Q: What does the Bethe-Salpeter equation (on r2SCAN's bands, from G0W0's gap) give for Y3Ga5O12 (Ia-3d) (gap: G0W0)?
A: The calculated photon energy of the first bright exciton (counted from G0W0's gap) is 5.75 eV.